optB88-vdW//rev-vdW-DF2 run on surface reaction TiCl4(ads) + Si(ads) → TiCl3(ads) + SiCl(ads) on Si/Ti-terminated Ti5Si3(0001) (remark: the same calculation in rev-vdW-DF2 missed its lab check; the program warned about an electronic state; only an estimate, as no saddle converged) finished: activation energy Ea (reference: reactants adsorbed separately) = 0.67 eV
RPBE//rev-vdW-DF2 run on the reaction NiCl2* + Al* → AlCl* + NiCl* on Al/Ni-terminated NiAl(110) precovered with 12.8 Al per nm², 0.94 nm² cell (remark: it may split as it lands; the surface itself rearranges; the barrier may be too low, as DFT didn't follow the whole path; a lower minimum lies just before the saddle; DFT didn't follow the whole path; the top lies below the separated reactants or products) finished: activation energy Ea (reference: reactants adsorbed separately) = -0.06 eV
optB88-vdW//rev-vdW-DF2 run on reaction MoI4* + SiI3* → MoI3* + SiI4* on the Si-terminated Mo5Si3(110) surface (remark: the same calculation in rev-vdW-DF2 missed its lab check; close to its periodic image, so may depend on the cell's size; the saddle is only one stage's, and another may be higher; a much lower path may exist; DFT didn't follow the whole path) finished: activation energy Ea (reference: reactants adsorbed separately) = 2.02 eV
optB88-vdW//rev-vdW-DF2 run on the reaction cyclo[C(CH2)CCCHCH(O)]* + O* → cyclo[C(CH)CCCHCH(O)]* + OH* on Ir(100) (remark: the same calculation in rev-vdW-DF2 missed its lab check) finished: activation energy Ea (reference: reactants adsorbed separately) = 1.30 eV
optB88-vdW//rev-vdW-DF2 run on the reaction RuCl(CO)3* + AlH3Cl* → RuHCl(CO)3* + AlH2Cl* on Al/Ru-terminated RuAl(110) (remark: the same calculation in rev-vdW-DF2 missed its lab check; further bonds break past the saddle) finished: activation energy Ea (reference: reactants adsorbed separately) = 0.54 eV
rev-vdW-DF2 run on reaction ZrHCpCl2* + H* → ZrCpCl2* + H2* on Al-terminated D023-ZrAl3(110) (remark: this method missed its lab check; a lower minimum lies just before the saddle) finished: activation energy Ea (reference: reactants adsorbed separately) = 1.46 eV
rev-vdW-DF2 run on reaction RuCp2* + O* → Ru(cyclo[CCHCHCHCH])(Cp)* + OH* on Ru(0001) precovered with 10.1 O per nm², lateral cell area: 1.59 nm² (remark: this method missed its lab check on clean surfaces' barriers; the barrier may be too high, as the path starts above the reactants' lowest state) finished: activation energy Ea (reference: reactants adsorbed separately) = 1.40 eV
rev-vdW-DF2 run on surface step NH2* + O* → NH* + OH* on the Mo/Si-terminated (110) surface of tetragonal MoSi2 (remark: this method missed its lab check) finished: activation energy Ea (reference: reactants adsorbed separately) = 1.00 eV
r2SCAN+rVV10//rev-vdW-DF2 run on reaction Cu(dmap)2* + H* → Cu(dmap)* + Hdmap* on Al-terminated θ-CuAl2(001) precovered with 16.4 H per nm², 1.83 nm² cell, Hdmap: 1-dimethylamino-2-propanol, dmap: 1-dimethylamino-2-propoxide (remark: the same calculation in rev-vdW-DF2 missed its lab check on clean surfaces' barriers; the surface itself rearranges; a bond is so stretched that an adsorbate may be little more than its pieces; the layer rearranges into a higher form than its reference, and a lower one may exist; an adsorbed state may be short-lived; it may split as it lands; the barrier may be far too high, as the path may not begin at the reactant's lowest pose; may include a further rebuilding of the surface) finished: activation energy Ea (reference: reactants adsorbed separately) = 3.60 eV
RPBE//rev-vdW-DF2 run on the reaction Hf(N(CH3)2)3(Cp)* + H* → Hf(N(CH3)2)3* + CpH* on Hf/N-terminated HfN(100) (remark: the path may rise further; only an estimate, as no saddle converged) finished: activation energy Ea (reference: reactants adsorbed separately) = 2.77 eV
r2SCAN+rVV10//rev-vdW-DF2 run on Al(CH3)2* + CuCl* → Al(CH3)2Cl* + Cu* over Al/Cu-terminated η2-CuAl(001), axes labelled so that b < c < a (remark: the same calculation in rev-vdW-DF2 missed its lab check) finished: activation energy Ea (reference: reactants adsorbed separately) = 0.24 eV
r2SCAN+rVV10//rev-vdW-DF2 run on reaction Rh(EtCp)(cod)* + O* → Rh(cod)* + cyclo[C(CH2CH3)(O)CHCHCHCH]* on Rh(111) precovered with 7.6 O per nm², 1.57 nm² cell, cod: 1,5-cyclooctadiene (remark: the same calculation in rev-vdW-DF2 missed its lab check on clean surfaces' barriers; includes a transfer of charge that depends on the cell, and is probably overstated; the layer has a lower arrangement that the search missed; the barrier may be too high, as the path starts above the reactants' lowest state; the layer rearranges into a higher form than its reference, and a lower one may exist; the search may have missed a lower arrangement of the layer; the barrier may be too low, as DFT didn't follow the whole path; a lower path may have been missed; DFT didn't follow the whole path; the slab's lower magnetic state isn't used) finished: activation energy Ea (reference: reactants adsorbed separately) = 2.39 eV
RPBE//rev-vdW-DF2 run on the reaction AlH3Cl* + NiCl* → AlH2Cl* + NiHCl* on Al-terminated Ni2Al3(10-11) finished: activation energy Ea (reference: reactants adsorbed separately) = 0.55 eV
r2SCAN+rVV10//rev-vdW-DF2 run on the reaction WBr5* + AlH2* → WBr4* + AlH2Br* on W(110) (remark: the same calculation in rev-vdW-DF2 missed its lab check; the path may rise further; a much lower path may exist; only an estimate, as no saddle converged; further bonds break past the saddle) finished: activation energy Ea (reference: reactants adsorbed separately) = 3.76 eV
optB88-vdW//rev-vdW-DF2 run on reaction Mo(CH2CHCH2)Cp(CO)2* + O* → Mo(CH2CHCH2)Cp(CO)* + CO2* on Mo(111) (remark: the same calculation in rev-vdW-DF2 missed its lab check; the barrier may be far too high, as the path may not begin at the reactant's lowest pose; only an estimate, as no saddle converged) finished: activation energy Ea (reference: reactants adsorbed separately) = 1.81 eV
optB88-vdW//rev-vdW-DF2 run on the reaction CH2CHCH* + O* → CHCHCH* + OH* on Pt(111) (remark: the same calculation in rev-vdW-DF2 missed its lab check) finished: activation energy Ea (reference: reactants adsorbed separately) = 1.26 eV
RPBE//rev-vdW-DF2 run on reaction Co(acac)3* + H* → Co(acac)2* + Hacac* on Co/Si-terminated CoSi(100) precovered with 10.2 H per nm², 1.56 nm² cell, Hacac: acetylacetone (enol), acac: acetylacetonate (remark: the barrier may be too low, as DFT didn't follow the whole path; DFT didn't follow the whole path) finished: activation energy Ea (reference: reactants adsorbed separately) = 2.83 eV
r2SCAN+rVV10//rev-vdW-DF2 run on the reaction Ta(NH)I3* + H* → Ta(NH)I2* + HI* on N-terminated ε-TaN(10-11) (remark: the same calculation in rev-vdW-DF2 missed its lab check; a pose with a barely broken bond is lower; the barrier may be far too high, as the path may not begin at the reactant's lowest pose) finished: activation energy Ea (reference: reactants adsorbed separately) = 2.56 eV